## Hf3Co2Si3 in Cmcm, +2% biaxial strain in the (001) plane
DFT-r2SCAN results
computed band gap: 0.00 eV

## NaLi3C2O6 in C2/m, no. 12, at 12 GPa
DFT-PBE results
computed smallest direct gap: 4.514 eV

## zinc-blende AlP
DFT-PBE results
volume: 20.9 Å³/atom

## ordered MnTe0.5Se0.5 in P3m1, no. 156
DFT-PBE results
remark: doubtful: it includes the strain energy of another functional's geometry
formation energy: -0.14 eV/atom